Simulation summary

| formula | system | functional | remark | result |
|---|---|---|---|---|
| boron diffusion along the [1̄11]-tilt Σ13 (431) symmetric grain boundary in bcc Mo | - | r2SCAN | this method missed its lab check | activation energy including any defect formation (along [-111]) 0.85 eV; activation energy including any defect formation (along [2-57]) 2.70 eV; activation energy in the easiest direction minus the bulk's -0.44 eV; activation energy in the easiest direction minus the bulk's, plus the segregation energy -3.03 eV |
| grain-boundary diffusion of Ti in the fcc Al Σ5 (001) twist boundary | - | RPBE | the same calculation in r2SCAN missed its lab check | activation energy including any defect formation (along [-130]) 1.69 eV |
| Cr diffusion in bulk hcp Ru | - | RPBE | the same calculation in r2SCAN missed its lab check | activation energy including any defect formation 4.59 eV |
| H migration along a Σ3 [11̄0](111) symmetric tilt boundary of bcc-W | - | PBEsol | the same calculation in r2SCAN missed its lab check | activation energy including any defect formation (along [1-10]) 0.81 eV; activation energy including any defect formation (along [11-2]) 0.81 eV; activation energy in the easiest direction minus the bulk's 0.61 eV; activation energy in the easiest direction minus the bulk's, plus the segregation energy -0.60 eV |
| grain-boundary diffusion of C in the fcc Cu Σ5 (001) twist boundary | - | RPBE | the same calculation in r2SCAN missed its lab check | activation energy including any defect formation (along [310]) 0.60 eV |
| Pb diffusion in bulk fcc Rh | - | PBEsol | the same calculation in r2SCAN missed its lab check | activation energy including any defect formation 3.58 eV |
| Ti diffusion along the coincidence interface of Mo(110) with Ti-terminated TiN(111) | matched at 14:13 surface cells, rotated by 0.8°, TiN strained by 0.2% and -2.7% | r2SCAN | this method missed its lab check; an idealized interface | activation energy including any defect formation (along [-111]) 4.35 eV; activation energy including any defect formation (along [1-12]) 4.35 eV; activation energy in the easiest direction minus the bulk's -0.21 eV; activation energy in the easiest direction minus the bulk's, plus the segregation energy -0.05 eV |
| diffusion of Nb along the fcc Ir Σ5 (210)[001] symmetric tilt GB | - | RPBE | the same calculation in r2SCAN missed its lab check | activation energy including any defect formation (along [001]) 2.77 eV |
| Bi atom migration along the coincidence-matched Rh(111)/TiN(111) heterointerface with Ti-terminated TiN | near-coincidence 16:13 cell, rotated through 13.9°, TiN layer under -0.4% and -0.4% in-plane strain | RPBE | the same calculation in r2SCAN missed its lab check; an idealized interface | activation energy including any defect formation (along [-101]) 2.75 eV; activation energy including any defect formation (along [1-21]) 2.75 eV; activation energy in the easiest direction minus the bulk's -0.19 eV; activation energy in the easiest direction minus the bulk's, plus the segregation energy -0.63 eV |
| Ag atom migration along the coincidence-matched Cu(111)/TiN(111) heterointerface with N-terminated TiN | near-coincidence 4:3 cell, rotated through 30°, TiN layer under -2.4% and -2.4% in-plane strain | RPBE | the same calculation in r2SCAN missed its lab check; an idealized interface | activation energy including any defect formation (along [-101]) 0.64 eV; activation energy including any defect formation (along [1-21]) 0.64 eV; activation energy in the easiest direction minus the bulk's -0.92 eV; activation energy in the easiest direction minus the bulk's, plus the segregation energy -0.99 eV |
| diffusion of O along the fcc Ag Σ5 (210)[001] symmetric tilt GB | - | r2SCAN | this method missed its lab check | activation energy including any defect formation (along [001]) 0.22 eV; activation energy including any defect formation (along [1-20]) 0.30 eV; activation energy in the easiest direction minus the bulk's -0.25 eV; activation energy in the easiest direction minus the bulk's, plus the segregation energy -0.82 eV |
| diffusion of Pt in the plane of the coincidence interface of Cu(111) with Si-terminated 3C-SiC(111) | near-coincidence 13:9 cell, rotated through 13.9°, SiC layer under -1.4% and -1.4% in-plane strain | PBEsol | the same calculation in r2SCAN missed its lab check; an idealized interface | activation energy including any defect formation (along [-101]) 2.24 eV; activation energy including any defect formation (along [1-21]) 2.24 eV; activation energy in the easiest direction minus the bulk's -0.18 eV; activation energy in the easiest direction minus the bulk's, plus the segregation energy -0.61 eV |